## gas-phase reaction SnCl₂ + HN(CH₃)₂ → Sn(N(CH₃)₂)Cl + HCl
ωB97X-D3(BJ) results
Sn-N distance (new bond in the first product): 2.01 Å
Sn-N Mayer bond order (new bond in the first product): 1.04
Hirshfeld charge on the Sn in the first product: 0.40 e
H-Cl distance (new bond in the second product): 1.28 Å
H-Cl Mayer bond order (new bond in the second product): 0.99

## the transition state of the gas-phase ligand exchange Sn(N(CH3)2)4 + SiH2Cl2 → Sn(N(CH3)2)3Cl + SiH2ClN(CH3)2, singlet path
ωB97X-D3(BJ) results
Sn-N distance (breaking bond): 2.18 Å
Sn-N Mayer bond order (breaking bond): 0.51
Si-Cl distance (breaking bond): 2.31 Å
Si-Cl Mayer bond order (breaking bond): 0.69
Sn-Cl distance (forming bond): 2.73 Å
Sn-Cl Mayer bond order (forming bond): 0.41

## intermediate in aqueous HF cleavage of the Sn-N bond of SnF₃-NHSn(OH)₃, a cluster model of an oxidised Sn nitride surface, 3 further explicit waters, etchant at 1 mol/L, a path on which the metal first binds the new group; at this point: with the bond whole and a new group other than water on the metal
B3LYP-D4/C-PCM results
Sn-N distance (bond to the leaving group): 2.195 Å
Sn-O distance (new bond): 2.057 Å
angle between the new bond and the bond to the leaving group: 92 degrees